Calculated properties

Task: estimate the r²SCAN result for Y2Co3Ge5 in Ibam.
Answer: atomic volume 16.1 Å³/atom